Calculated properties

When K2TeI2Br2 [Fmmm, No. 69] is calculated with WC, the calculated VBM–CBM gap is 1.40 eV.